single Zr atom on free-standing monolayer 1H-MoS2 with one S of the top layer substituted by O, saddle-point geometry for through-sheet diffusion / r2SCAN+rVV10 / shortest Zr-Mo distance: 2.56 Å / deformation energy of the sheet: 8.10 eV